Formula & Space group & System & Method & Remark & Result \\
\hline
CaPdNiP2 & I-4m2 & - & HISS & - & calculated energy band gap 0.00 eV \\
AgBSe2 & I-42d, #122 & - & r2SCAN & doubtful: the cell is unstable against strain in DFT & C11 123.7 GPa; C12 67.40 GPa; C13 67.61 GPa; C33 86.18 GPa; C44 -4.75 GPa \\
trititanium aluminide (Ti3Al) & P63/mmc, #194 & Cd_{Ti}, 1/18 substitution & MACE-MPA-0 (machine-learned potential) & - & energy of substitution 0.72 eV \\
CsZn2BO3Cl2 & R32, #155 & F_{O}, 1/12 substitution & HSE06 & - & calculated widest DOS gap near the Fermi level EF 5.279 eV; calculated gap between the highest occupied and lowest unoccupied levels 0.000 eV \\
YB6 & Pm-3m & Gd substituting for Y, 1 in 8 & PBEsol & - & cell parameter a 4.077 angstrom; avg. dopant–NN distance (24 neighbors) 2.996 angstrom; volumetric strain based on volume per atom 0.107 % \\
Ba3CaGa3 & P63/mmc, #194 & - & r2SCAN & - & density of electronic states g(E) within roughly 0.4 eV on either side of the Fermi level 0.552 states/eV per atom \\
MgCu2SiS4 & Pmn21 & Sb substituting for Si, 1 in 4 & optPBE-vdW & - & energy of substitution 2.36 eV \\
Sr2Zn2In3Ga3 & C2 & - & HSE06 & - & enthalpy of formation -0.36 eV/atom \\
BaYCo4P4(101) slab & P4/mmm, #123 & 14.1-Å-thick slab & PBEsol & - & surface energy γ 1.40 J m⁻² \\
K5H4F & Immm & (100) surface, 3.9 Å film & MGGAC & doubtful & calculated energy band gap 3.81 eV \\
MgRh2Si & Fm-3m & (110) surface, 10.5 Å film & MVS & - & calculated energy band gap 0.00 eV \\
Mg3Pt12Ag & P4/mmm, #123 & v_{Pt}^{0} (site 2 of 5), vs. pure elements, 32 atoms/cell & PBEsol & - & formation enthalpy 1.44 eV \\
Al6NP3As2 & Pm & - & r2SCAN & - & average electron effective mass 0.23 m₀ \\
CaC6 & P63/mmc, #194 & v_{Ca}^{0}, cell size N_atoms = 42 & HSE06 & - & density of electronic states g(E) within roughly 0.4 eV on either side of the Fermi level 0.174 states/eV per atom \\
Nb2FePtSn2 & I-42d, #122 & v_{Nb}^{0}, vs. pure elements, 24 atoms/cell & vdW-DF-cx & doubtful: it includes the strain energy of another functional's geometry & formation enthalpy 3.50 eV \\
AgBO2 & I-42d & - & TASK & doubtful & mh* (harmonic average over directions) 2.291 m₀ \\
Sc5Rh6Ga(001) slab & Immm, #71 & 6.7-Å-thick slab & r2SCAN & - & surface energy γ 1.84 J m⁻² \\
BaPt2AsSb(100) slab & P21/m, #11 & 9.4-Å-thick slab & PBEsol & - & E_vac − EF 3.82 eV \\
PtAl4Si & R-3m & - & HSE06 & doubtful: it includes the strain energy of another functional's geometry & enthalpy of formation -0.52 eV/atom \\
ZrCo3Si2 & C2/m, #12 & - & LDA & - & density of electronic states g(E) within roughly 0.4 eV on either side of the Fermi level 0.745 states/eV per atom \\
kesterite Cu2ZnGeTe4 & - & Mn_{Ge}, 1/4 substitution & PBEsol+DMFT & - & largest paramagnetic-state d-shell local moment at long times 4.658 μB; max. d-shell μ_inst 4.700 μB \\
Al3As2Sb(100) slab & Pmn21, #31 & 12.4-Å-thick slab & LDA & - & surface energy γ 0.80 J m⁻² \\
FeCo2Ni(11-20) slab & R3m, #160 & 3.7-Å-thick slab & BLYP & - & density of electronic states g(E) within roughly 0.2 eV on either side of the Fermi level 1.303 states/eV per atom; spin polarization P close to the Fermi level -76.08 %; maximum local spin moment 3.000 μB \\
CaZn3Ge2 & C2/m, #12 & - & vdW-DF3-opt2 & - & density of electronic states g(E) within roughly 0.4 eV on either side of the Fermi level 0.244 states/eV per atom \\